| compound | system | functional | remark | result |
|---|---|---|---|---|
| a Ga dangling bond (backed by three N) near the interface of Si3N4 on the polar faces of GaN | 0.6 Å into the GaN from interface 1, the Ga face, (0001), of GaN against Si3N4 | r²SCAN | one site in one model; a metastable level in HSE06; the defect moves or rebonds away from this site; the same calculation in HSE06 failed its lab check on Si and SiC | Fermi level position above the GaN VBM where the stable charge state changes between 0 and -1 1.63 eV |
| N dangling bond (backed by three Ga) near the interface of SiO2 on the polar faces of GaN | 1.1 Å inside GaN from interface 2, SiO2/GaN on the (000-1) N face | HISS | one site in one model; the same calculation in HSE06 failed its lab check on Si and SiC | Fermi level position above the GaN VBM where the stable charge state changes between 0 and -1 2.05 eV |
| near-interface V_N in a pseudomorphic Al0.25Ga0.75N/GaN(0001) heterostructure | 4.1 Å into the Al0.25Ga0.75N from interface 2, the N face, (000-1), of GaN against Al0.25Ga0.75N, at a site bonded to 1 Al + 3 Ga | HSE06 | one site in one model; one charge is only metastable; this method missed its lab check | Fermi level position above the GaN VBM where the stable charge state changes between 0 and -1 3.26 eV; (0/-1) charge transition level below the CBM of GaN -0.05 eV; Fermi level position above the Al0.25Ga0.75N VBM where the stable charge state changes between 0 and -1 3.51 eV; (0/-1) charge transition level below the CBM of Al0.25Ga0.75N 0.21 eV |
| vacant N site near the boundary between Al2O3 and GaN(0001) | 3.5 Å into the GaN from interface 2 (N-face (000-1) GaN against Al2O3), site bonded to 4 Ga | TASK | one site in one model; a metastable level in HSE06; the same calculation in HSE06 missed its lab check | Fermi level position above the GaN VBM where the stable charge state changes between +2 and +1 0.00 eV; Fermi level position above the GaN VBM where the stable charge state changes between +1 and 0 2.65 eV; Fermi level position above the GaN VBM where the stable charge state changes between 0 and -1 2.64 eV |
| near-interface N-Ga3 dangling bond for HfO2 on GaN(0001) | 1.3 Å inside GaN from interface 2, HfO2/GaN on the (000-1) N face | r²SCAN | one site in one model; the defect moves or rebonds away from this site; the same calculation in HSE06 failed its lab check on Si and SiC | Fermi level position above the GaN VBM where the stable charge state changes between +1 and -1 0.87 eV |